Computed values

formula & case & functional & remark & thermodynamic charge-state transition energy (+3/+1) from the valence band top of InP [eV] \\
\hline
In vacancy near the interface of Al$_{2}$O$_{3}$ on In-terminated InP(001) & 1.2 Å into the InP from interface 1, the upper cation-terminated (001) face of InP against Al2O3, at a site bonded to 2 O + 2 P & TASK & one site in one model; the defect moves or rebonds away from this site; includes a wider rearrangement of the stack; not converged with the cell's size; a charge may be bound only by the small cell; the same calculation in HSE06 missed its lab check & 0.10 \\